First-principles data

Formula & Case & Theory & Remark & Stable charge state q at E$_{F}$ = E$_{V}$ (amorphous InGaZnO$_{4}$) [e] & Stable charge state at the CBM of amorphous InGaZnO$_{4}$ [e] \\
\hline
H added to a Si vacancy near the interface of amorphous SiO$_{2}$ on amorphous InGaZnO$_{4}$ & 1.8 Å into the amorphous SiO2 from interface 1 & hybrid DFT (HSE06) & one site in one model; shallow levels aren't counted; the passivant doesn't stay bonded at the defect; the defect moves or rebonds away from this site; includes a wider rearrangement of the stack; its depth differs with its charge & 3 & -3 \\